We ran DFT-r2SCAN on AuZn2Sn [Cm, no. 8] and found that its hyperbolic window width is 0.00 eV and its avg. Im ε_inter for λ from 800 to 2500 nm is 51.
We ran DFT-r2SCAN on L12 Pt3Ga [Pm-3m] and found that its absorption cross section per particle volume (C_abs/V) for a small sphere immersed in water, 400 to 700 nm is 8.8 μm²/μm³ and its absorption cross section per particle volume (C_abs/V) for a small sphere immersed in water, 700 to 1350 nm is 2.8 μm²/μm³.
When MnNi4Ga3 [R-3m, no. 166] is calculated with DFT-r2SCAN, the orbital-resolved DOS at EF for Mn 3d (eV⁻¹ per Mn atom) is 0.32, the orbital-resolved DOS at EF for Ni 3d (eV⁻¹ per Ni atom) is 0.51, the orbital-resolved DOS at EF for Ga 4s (eV⁻¹ per Ga atom) is 0.048 and the orbital-resolved DOS at EF for Ga 4p (eV⁻¹ per Ga atom) is 0.24.
When Pd6GaAl [Cmmm] is calculated with DFT-r2SCAN, the Vzz(Ga) is 6.74 ×10²¹ V/m², the ηQ(Ga) is 0.37, the magnitude of CQ(Ga) is 27.9 MHz, the highest zero-field quadrupole resonance frequency of the Ga nuclei is 14.2 MHz, the Vzz(Al) is 2.33 ×10²¹ V/m² and the ηQ(Al) is 0.32.